Calculated properties

With r2SCAN, we obtain for the (210) GdPdCu₄ surface [F4̄3m, no. 216] a surface energy σ of 1.65 J/m².